Task: estimate the DFT-r2SCAN result for hexagonal Ce₂PdSi₃ [P6/mmm].
Answer: product of resistivity and electron mean free path along the least favourable axis 47.6 ×10⁻¹⁶ Ω m²

Q: What does DFT-r2SCAN give for monoclinic MgNiZn₁₁ [C2/m]?
A: The product of resistivity and electron mean free path along the least favourable axis is 13.7 ×10⁻¹⁶ Ω m².

Task: estimate the r2SCAN+rVV10 result for triclinic AgTaTe₄ [P1̄].
Answer: product of resistivity and electron mean free path along the least favourable axis 141 ×10⁻¹⁶ Ω m²

Task: estimate the DFT-r2SCAN result for hexagonal Al₃Ge₂IrSc₃ [P6̄2m].
Answer: product of resistivity and electron mean free path along the least favourable axis 35.6 ×10⁻¹⁶ Ω m²